formula & case & method & remark & lower limit of log10 of the uptake rate on Ru(0001) over that on SiOCH (250 °C) & lower limit of log10 of the uptake rate on Ru(0001) over that on SiOCH (350 °C) & upper limit of log10 of the uptake rate on Ru(0001) over that on SiOCH (250 °C) & upper limit of log10 of the uptake rate on Ru(0001) over that on SiOCH (350 °C) \\
\hline
Ru(0001) (bare) versus SiOCH, represented by methylated amorphous SiO2 with 2.8 Si–CH3 and 1.4 OH per nm² & initial uptake of tricarbonyl(trimethylenemethane)ruthenium after the inhibitor butanal (100 Pa; a full layer wherever it stays), precursor at 10 Pa & transition-state theory on rev-vdW-DF2//r2SCAN+rVV10 (no better than guessing on published processes) & this method missed its lab check on sticking probabilities; first steps on ideal surfaces, not a film's selectivity; one patch of a glass that a learned potential made; the limits are for a further step that takes 1 s or no time; the slab may have a lower form; this approach missed its lab check on selectivity; uptake on Ru(0001) may be too high; uptake on SiOCH may be too low & -1.4 & -1.3 & 1.0 & 2.9 \\